First-principles data

At the AM05 level, TaNbPt4 [P-3m1] (remark: doubtful: it includes the strain energy of another functional's geometry) shows a formation energy of -0.2 eV/atom. According to SevenNet-l3i5 (machine-learned potential), HfTiNi2Si2 [Amm2] (remark: doubtful: it relaxed to a cell whose proportions differ from the given one's by over 8%; without LO-TO splitting) has a highest zone-center phonon of 347 cm-1. At the r²SCAN level, In5Ga3As5Sb3 [R3m] (-1.2% biaxial strain in the (0001) plane) shows a strain normal to the (0001) plane of 0.576 %. At the GGA-PBEsol level, Zn3Hg3S5Se [P1] shows a volume of 23 Å³/atom.